First-principles data

When one impact of a neutral 4 eV Xe atom on clean Pt(111) (incident at 45° from the normal, on a line that passes 0.89 Å from Pt at the top and 1.11 Å from Pt at the top, slab at 0 K) is calculated with RPBE molecular dynamics (remark: not checked against measurements; one trajectory, not a mean), the kinetic energy of the reflected Xe is 2.67 eV and the share of its energy that the reflected Xe keeps is 66.8 %.

We ran PBEsol on r2SCAN geometries on vacancy-assisted yttrium migration in Ru (P63/mmc) (on Ru's site, paired with a vacancy of Ru) (remark: not checked against measurements) and found that its migration barrier (within the (001) plane) is 2.44 eV, its upper bound on the migration barrier (in all three dimensions) is 2.46 eV and its solute-vacancy binding energy (positive if they attract) is 0.95 eV.

We ran r2SCAN on HSE06 geometries on a phosphorus-on-gallium antisite defect in zinc-blende GaP (F-43m) (charge -1, spin 1/2, about C3v symmetry, nucleus: Ga with 4 P at 2.35 to 2.36 Å, 6.93 Å from the atom with the most spin, mean of 3 alike) (remark: rough, as it's sensitive to the k-mesh; the isotropic part lacks core polarization; in a test radical the isotropic part was over 25% off the all-electron value) and found that its isotropic ⁶⁹Ga hyperfine coupling a is 23.5 MHz and its axial ⁶⁹Ga hyperfine coupling b (A∥ = a + 2b) is 1.10 MHz.

When oxygen vacancy (V_O) close to the interface between amorphous La2O3 and amorphous HfO2 (0.5 Å into the amorphous HfO2 from interface 1) is calculated with HSE06 (remark: one site in one model; shallow levels aren't counted; a lower structure may be missing), the stable charge with the Fermi level at the VBM of amorphous La2O3 is 2 e and the stable charge with the Fermi level at the CBM of amorphous La2O3 is -2 e.

We ran r2SCAN on C on O's site next to La on Hf's site in monoclinic HfO2 (P21/c) (charge -1, at a 4-fold site of O, C1 symmetry, local vibrational mode: the only one, an asymmetric Hf-C-Hf stretch) and found that its share of the mode's kinetic energy (on the defect's C) is 0.84.

We ran HSE06 on cadmium substituting for gallium in monoclinic Ga2O3 (on the Ga site with 6 O neighbours at a mean 2.00 Å, net spin 1 μB at charge 0 and 0 μB at charge -1) (remark: the host also self-traps holes; from an extrapolated curve; such barriers missed their lab check, and real ones can be far lower) and found that its classical capture barrier from the configuration-coordinate curves (hole capture at charge -1) is 0.03 eV.

We ran r2SCAN+rVV10 on the band of the Sn-O stretch of O bonded to Ga, In and Sn (mixed with the In-O stretch of O bonded to Ga, In and Sn; Ga-O stretch of O bonded to Ga, In and Sn; one mode per cell) at the reacting site after the step O-SnMe3* + H2O → O-SnMe2(OH)* + CH4 (earlier: SnMe4 binds at O-H and loses Me as CH4) on amorphous InGaZnO4 surface with 6.9 OH groups per nm² (1.2 nm² cell) (remark: one small patch, and a learned potential made the glass; the product may have lower forms) and found that its mean length of the stretching bonds is 2.034 Å, its Cartesian force constant between the bond's two atoms (along the bond) is 12.0 eV/Å² and its share of the named motion in the band is 26 %.

When the reaction O-Hf(NEt2)3* + H → O-Hf(NEt2)2* + HNEt2 (ligand's removal by a hydrogen atom; following O-H* + Hf(NEt2)4 → O-Hf(NEt2)3* + HNEt2; the grafted Hf is bonded to one O and one OH of the surface) on SiO2(101) surface (α-cristobalite) bearing 4.9 OH/nm² as single silanols (1.63 nm² cell) is calculated with transition-state theory on RPBE//r2SCAN+rVV10 (remark: not checked against measurements; a lower path may exist), the log10 of the rate of crossing the barrier in s⁻¹ (from the gas at 1 Torr, per free site, 100 °C) is -0.9, the log10 of the rate of crossing the barrier in s⁻¹ (from the gas at 1 Torr, per free site, 200 °C) is 0.4, the log10 of the rate of crossing the barrier in s⁻¹ (from the gas at 1 Torr, per free site, 300 °C) is 1.2 and the log10 of the rate of crossing the barrier in s⁻¹ (from the gas at 1 Torr, per free site, 400 °C) is 1.8.

When the recoil ejection of Cl from the surface of pristine Ge(100) in the p(2×2) buckled-dimer reconstruction after an uptake of 6.3 Cl atoms nm⁻² (kick along the outward normal to the Cl atom, which has 1 Cl-Ge bond to the surface and is outermost, 1.28 nm² cell at 0 K) is calculated with HSE06 on r2SCAN geometries (remark: the same calculation in r2SCAN missed its lab check on differences between elements' cohesive energies), the frozen-atom removal energy (to take neutral Cl far away with every atom frozen) is 3.50 eV.

We ran r2SCAN on an O atom (bonded to 3 In and 1 Ga; 2.78 Å from the defect) at interstitial H (charge -1; as H on metal; nearest metals In at 2.0 Å, In at 2.0 Å, Ga at 3.0 Å, Ga at 3.2 Å and In at 3.5 Å) in non-crystalline In-Ga oxide of metal composition In:Ga = 2:1 (remark: not checked against measurements; a learned potential made the glass; usually not the lowest form at this charge; includes a lasting rearrangement of the glass; without the cell's charged background, about 0.2 eV higher per unit of positive charge; with the core hole its sign may differ) and found that its initial-state O 1s binding-energy shift (relative to its element's mean in the defect-free film) is -0.26 eV and its initial-state O 1s binding-energy shift (relative to the same atom without the defect) is -0.08 eV.

We ran rev-vdW-DF2 on the dissociation HCOOH* → CHOH* + O* on the Mo(110) surface precovered with 1.1 toluene molecules per nm² (1.75 nm² cell) and found that its O-C distance in the transition state (breaking bond) is 1.95 Å, its magnitude of the transition state's imaginary frequency (rigid slab) is 320 cm-1, its net Bader charge on the adsorbate in the transition state is -1.19 e and its zero-point correction to the forward barrier is -0.05 eV.

We ran HSE06 ΔSCF on r2SCAN geometries on a metal with a share of the trapped electrons at interstitial H (charge -1; with two electrons trapped on metals) in non-crystalline In-Zn oxide of metal composition In:Zn = 1:5 (remark: not checked against measurements; a learned potential made the glass; without the cell's charged background, about 0.2 eV higher per unit of positive charge; most sites may ionize in a larger cell; most sites include a lasting rearrangement of the glass; most sites are probably less stable than at charge +1) and found that its core-level In 3d binding-energy shift (relative to its element's mean in the defect-free film, mean over 14 sites where that is In) is -0.64 eV, its core-level In 3d binding-energy shift (relative to its element's mean in the defect-free film, lowest of 14 sites where that is In) is -1.11 eV, its core-level In 3d binding-energy shift (relative to its element's mean in the defect-free film, highest of 14 sites where that is In) is 0.11 eV, its core-level In 3d binding-energy shift (relative to its element's mean in the defect-free film, mean over the 7 sites where it's bonded to 3 O) is -0.53 eV and its core-level In 3d binding-energy shift (relative to its element's mean in the defect-free film, mean over the 6 sites where it's bonded to 4 O) is -0.75 eV.

When the reaction SiF3N(CH3)2* → SiF2N(CH3)2* + F* on Si-terminated CoSi2(111) is calculated with harmonic transition-state theory on RPBE//rev-vdW-DF2 (remark: the saddle is mainly another motion than the bond's breaking), the log10 of the reaction probability per collision from the gas (300 °C) is -16.6.

When a C atom (bonded to 3 H and Al; C-Al 1.97 Å) of intact adsorbed AlMe3 on AlN(10-10) surface with every topmost Al capped by one NH2 and every topmost N by one H (coverage 1.08 per nm²) is calculated with r2SCAN on r2SCAN+rVV10 geometries, the Bader charge of C (ground state) is -0.70 e, the Bader charge of C (with the core hole, counting its charge) is -1.35 e and the adsorbate's gain of Bader electrons with the core hole (which overstates the charge transfer) is 0.08.

When the fcc Ir Σ7(321)[-111] symmetric tilt GB with W solute (substituting for Ir, 1.21 solute atoms per nm²) is calculated with r2SCAN + Landauer transport (remark: this method missed its lab check on pure metals' clean boundaries; the solute hardly binds there; the solute's site lies off the boundary plane; may not be converged), the specific resistance added to the clean boundary's is 0.071 fΩ m², the specific resistance is 0.826 fΩ m², the mean electron reflection probability is 62.3 % and the Landauer conductance per area is 0.7545 ×10¹⁵ S/m².

We ran HISS on osmium substituting for tin in rutile SnO2 (P42/mnm) (net spin 3 μB at charge +1 and 2 μB at charge 0) and found that its mass-weighted displacement ΔQ between the charge states (+1/0) is 1.46 amu^½ Å and its largest displacement of an atom between the charge states (+1/0) is 0.07 Å.

We ran r2SCAN on HSE06 geometries on magnesium substituting for silicon paired with vanadium substituting for silicon in 4H-SiC (4H polytype, charge 0, spin 1/2, on the hexagonal site of Si and the quasi-cubic site of Si, about C1 symmetry, nucleus: Mg with 4 C at 2.06 to 2.16 Å, part of the defect, 2.16 Å from the atom with the most spin) (remark: rough, as it's sensitive to the k-mesh; the isotropic part lacks core polarization) and found that its isotropic ²⁵Mg hyperfine coupling a is 5.41 MHz and its axial ²⁵Mg hyperfine coupling b (A∥ = a + 2b) is -3.13 MHz.

We ran PBEsol ΔSCF on r2SCAN+rVV10 geometries on a surface Ti atom (bonded to 5 O, and to Cl of the adsorbate; 0.8 Å below the adsorbate-free surface's top heavy atom; one of 3 alike) beside intact adsorbed HfCl4 on bare, unpassivated (101) surface of the anatase polymorph of TiO2 (coverage 0.86 per nm²) (remark: its lab check passed, but had no case like this; less sure, as electrons probably drifted into a level that the hole pulls down; less sure for a transition metal in a compound) and found that its core-level Ti 2p3/2 binding-energy shift (relative to the substrate's own line) is -0.03 eV.

When polar o-ZrO2 with 6.25% of the cations replaced by Nd and 1.56% of the O sites left vacant as compensation ((001) film at +2% biaxial strain, one quasi-random Zr30Nd2O63 cell, uniform polarization reversal with oxygen crossing the cation planes, through Pbcm) is calculated with PBEsol (remark: not checked against measurements), the switching barrier is 136.8 meV per formula unit, the energy of the reversed state relative to the start, with the dopants left in place is 4.6 meV per formula unit and the spontaneous polarization (half the charge switched along c) is 68.9 μC/cm².

When HCOOH(ads) → HCO(ads) + OH(ads) on Rh(100) is calculated with rev-vdW-DF2 (remark: this method missed its lab check), the activation barrier from the adsorbed reactant is 0.28 eV and the energy of the transition state relative to the gas-phase reactant is -0.50 eV.

We ran RPBE on rescaled rev-vdW-DF2 geometries on a subsurface N interstitial in CoSi(100) (Co/Si termination) (the most weakly bound atom of an adsorbed layer of 10.3 N atoms/nm² (8 per cell), with the others left on the surface, most stable site 2.15 to 4.3 Å deep) (remark: the same calculation in rev-vdW-DF2 missed its lab check on pure metals; a whole plane shifted sideways, so it may depend on the slab's size; metastable, as a structure with a displaced host atom lies over 1 eV lower; reference state: metastable, as a structure with another adatom moved lies over 1 eV lower) and found that its energy relative to N on the surface is 1.75 eV.

We ran r2SCAN with HSE06 band edges on gold in an interstitial position in tausonite (SrTiO3) (remark: a lower state may be missing) and found that its zero phonon line (hole capture at charge +1) is 1.85 eV, its relaxation energy (hole capture at charge +1) is 1.15 eV and its classical barrier to nonradiative capture (hole capture at charge +1) is 0.10 eV.

We ran binary-encounter-Bethe (BEB) theory on G0W0 levels//ωB97X-D3(BJ) on gaseous Ga(OH)3 (name: trihydroxogallium) (remark: not checked against measurements) and found that its total electron-impact ionization cross section at 12 eV is 0.00869 Å², its total electron-impact ionization cross section at 15 eV is 0.749 Å², its total electron-impact ionization cross section at 20 eV is 2.39 Å², its total electron-impact ionization cross section at 30 eV is 4.95 Å², its total electron-impact ionization cross section at 50 eV is 7.62 Å² and its total electron-impact ionization cross section at 70 eV is 8.57 Å².

We ran r2SCAN+rVV10 on the reaction Mn(THF)* + 2 Cl* → Mn vacancy + MnCl2(THF)(g) at a top Mn atom (originally bonded to 5 Cl) on MnCl2(10-14) (1.58 nm² cell) (remark: not checked against measurements) and found that its desorption energy of the etch product is 2.81 eV.

When lithium substituting for aluminum in GaAl3P4 (P-43m) (an ordered alloy, with the pure elements as reservoirs) is calculated with r2SCAN with HSE06 band edges (remark: not checked against measurements), the formation energy with Fermi level in mid gap is 2.19 eV and the most stable charge with Fermi level in mid gap is -2 e.

We ran r2SCAN on interphase-boundary diffusion of Si along the coincidence-matched Cu(111)/Ru(0001) interface (matched at 13:12 surface cells, rotated by 16.1°, Ru strained by -2.7% and -2.7%) (remark: this method missed its lab check; an idealized interface) and found that its segregation energy from its most stable site in bulk Cu (negative if bound) is -0.50 eV.

When the reaction AsH2C(CH3)3(g) → AsHC(CH3)3* + H* (dissociative adsorption) at two atoms of one trimer (bare As and bare As) on GaAs (111)B (clean, 2x2 reconstruction) (1.66 nm² cell) is calculated with transition-state theory on HSE06-D3(BJ)//r2SCAN+rVV10 (remark: r2SCAN+rVV10 missed its lab check on barriers), the log10 of the rate constant of crossing the barrier in s⁻¹ (from the adsorbed state, 400 °C) is -1.6, the log10 of the rate constant of crossing the barrier in s⁻¹ (from the adsorbed state, 550 °C) is 0.9 and the log10 of the rate constant of crossing the barrier in s⁻¹ (from the adsorbed state, 700 °C) is 2.7.

We ran r2SCAN on an O atom (bonded to 2 Ga and 1 Zn; 2.76 Å from the defect) (the lower in shift of 2 such) at an O vacancy holding one H (charge -1; as H on metal; the missing O was bonded to 2 Ga and 1 Zn; nearest metals Zn at 1.8 Å, Ga at 1.8 Å, Ga at 2.4 Å, Ga at 3.0 Å and Ga at 3.2 Å) in non-crystalline Ga-Zn oxide of metal composition Ga:Zn = 2:1 (remark: not checked against measurements; a learned potential made the glass; it may ionize in a larger cell; metals trap two of the electrons; without the cell's charged background, about 0.2 eV higher per unit of positive charge; with the core hole its sign may differ) and found that its initial-state O 1s binding-energy shift (relative to its element's mean in the defect-free film) is -0.31 eV and its initial-state O 1s binding-energy shift (relative to the same atom without the defect) is -0.18 eV.

When Cl + Si(CH3)4 → HCl + Si(CH2)(CH3)3 (abstraction, gas phase) is calculated with ωB97X-D3(BJ), the C-H distance (reacting bond in the first reactant) is 1.10 Å, the C-H Mayer bond order (reacting bond in the first reactant) is 0.93 and the Hirshfeld charge on the C at the reaction site in the first reactant is -0.24 e.

We ran r2SCAN on an In atom (bonded to 5 O and 1 H; to 6 O without the defect; 2.02 Å from the defect) at an O vacancy holding two H (charge 0; as two H on metals; the missing O was bonded to 2 In, 1 Ga and 1 Zn; nearest metals In at 2.0 Å, In at 2.2 Å, Ga at 2.3 Å, Zn at 2.8 Å and Ga at 3.3 Å) in amorphous In-Ga-Zn oxide (In:Ga:Zn = 3:1:2) (remark: such values missed their lab check, which had only other elements; a learned potential made the glass; includes a lasting rearrangement of the glass; the sign means little, as η is near 1) and found that its quadrupole coupling C_Q of ¹¹⁵In is -181 MHz and its field-gradient asymmetry η is 0.93.

We ran r2SCAN on an In atom (bonded to 5 O and 1 H; to 5 O without the defect; 2.00 Å from the defect) at an O vacancy with one H 5.5 Å away (charge +1; as H on metal; the missing O was bonded to 1 In and 2 Ga; the metals nearest to the vacant site are Ga at 1.8 Å, Ga at 2.1 Å, In at 2.3 Å, Ga at 2.8 Å and Ga at 3.3 Å) in amorphous In-Ga-Zn oxide (In:Ga:Zn = 2:3:1) (remark: such values missed their lab check, which had only other elements; a learned potential made the glass) and found that its quadrupole coupling C_Q of ¹¹⁵In is 84 MHz and its field-gradient asymmetry η is 0.59.

When a near-interface interstitial H atom in the Al2SiO5-on-GaN(0001) stack (2.4 Å into the GaN from interface 2, the N face, (000-1), of GaN against Al2SiO5, bonded to 1 Ga + 1 N at charge +1, bonded to 2 Ga at charge -1) is calculated with HSE06 (remark: one site in one model), the net spin moment (charge state -1) is 0.00 μB, the length of the H atom's shortest bond, to Ga (charge state -1) is 1.723 Å and the intrinsic atomic orbital (IAO) charge of the H atom (charge state -1) is -0.23 e.